Computed values

formula & case & method & remark & energy of mixing from TaSe2 and NbSe2 as such sheets [meV/atom] \\
\hline
Ta$_3$NbSe$_8$ & freestanding sheet & rSCAN & doubtful: it includes the strain energy of another functional's geometry & -3.698 \\